With r²SCAN+rVV10, we obtain for KCa4Co8GaGe7 (I4mm) a shear modulus of 32 GPa and an E of 75 GPa.
Calculations on Pr3AsO6 (P21) with r2SCAN meta-GGA (remark: 4f moments left out) yield a net magnetic moment μ of 0.0 Bohr magnetons per atom.
Calculations on BaFeO3 (I4/mmm) with HSE06 hybrid DFT yield a density of 6.39 g/cm3 and an energy relative to competing phases of 101 meV/atom. Experiment gives BaFeO3 (perovskite type) a density of 6.303 g/cm³ (X-ray cell volume).
With r2SCAN meta-GGA, we obtain for D03-ordered Fe3Co a V/N of 11 Å3/atom.